Calculated properties

At the DFT (PBEsol) level, YSc₃In₄Al₄N₁₂ [P3m1, no. 156] shows a density of 6.053 g/cm³, a mean distance to the nearest neighbour of 2.171 Å, a lattice constant a of 6.301 Å, a lattice constant c of 7.652 Å, a mean distance from Sc to its 6 nearest neighbours of 2.227 Å and a mean distance from Y to its 6 nearest neighbours of 2.291 Å.
At the rev-vdW-DF2 level, an ultrathin sheet of GeIn₂Te₄ [R3̄m, no. 166] (1 layer) shows a work function of 5.36 eV.
According to DFT (PBEsol), a Mg dopant on a Ti site in TiSb₂ (titanium diantimonide) [I4/mcm, no. 140] (1 in 8) has a density of states within about 0.4 eV of the Fermi level of 0.481 states/eV per atom.
At the LAK level, a neutral Zr-on-Hf antisite in ordered Hf₀.₂Zr₀.₈ [P6̄m2, no. 187] (40-atom cell) shows a density of states within about 0.4 eV of the Fermi level of 0.848 states/eV per atom.
According to DFT (PBEsol), an Al dopant on a Si site (site 2 of 2) in ordered Ge₀.₂₅Si₀.₇₅O₂ [C2, no. 5] (1 in 6) (remark: doubtful) has a substitution energy of 2.60 eV.
According to EAM (force field), a TiMo₂(010) slab [Fmmm, no. 69] (4.6 Å film) has a surface energy of 1.90 J/m2.
According to DFT (PBE), a (001) film of Mo (about 8 Å thick) has a density of states within about 0.2 eV of the Fermi level of 1.422 states/eV per atom.
At the SCAN level, Si₅C₃ [P4̄3m, no. 215] shows a volume of 12.5 Å³/atom.
According to PBE+D3(BJ), a sheet of NbMoS2Se2 [Pm] (2 layers) has a calculated band gap of 0.00 eV.
According to r2SCAN+D3(BJ), neutral interstitial Cu in TaWSSe₃ [P3m1, no. 156] (24-atom cell) has a density of states within about 0.4 eV of the Fermi level of 0.252 states/eV per atom.
At the HSE06@PBE level, wurtzite AlP [P63mc] shows a calculated band gap of 2.67 eV. When AlP (F-43m) is measured, the band gap is 2.5 eV (0 K).
At the PBE+D3(BJ) level, an ultrathin sheet of CdCl₂ (cadmium dichloride) [R3̄m, no. 166] (4 layers) shows a cleavage energy of 0.20 J/m2.
At the PBEsol+D3 level, an ordered Mg₀.₅Zn₀.₅Se(112̄0) slab [R3m, no. 160] (8.2 Å film) shows an electron affinity of 3.54 eV.
At the vdW-DF-cx level, an ultrathin sheet of SnSb₂Se₂Te₂ [R3m, no. 160] (2 layers) shows a cleavage energy of 0.51 J/m2.
According to DFT (PBE), a (100)-oriented slab of ordered NiGe₀.₅Si₀.₅ (about 9 Å thick, with Pt for the outermost Ge) has a density of states within about 0.2 eV of the Fermi level of 0.482 states/eV per atom.
According to DFT (PBE), the neutral Li self-interstitial in ordered Na₀.₅Li₀.₅Ta₀.₅Nb₀.₅O₃ [R3, no. 146] (40-atom cell) has a largest shift of a host atom of 0.439 Å.